crystal  symmetry  case  theory  result
ordered CuAlTe₁.₅S₀.₅  C2, monoclinic  constrained to the Cu₂Ga₂Te₃S lattice  DFT-PBEsol  minimum optical phonon frequency ω_min at the Γ point (imaginary modes negative) 60.96 cm^-1
ordered InAl₀.₅Ga₀.₅BN₃  P1, triclinic  -  PET-OMat-S (machine-learned potential)  volume 11.5 Å³ per atom